First-principles data

r2SCAN meta-GGA gives the (11-20) La2CuFeO6 surface (space group R-3, no. 148) a γ_surf of 1.04 J/m².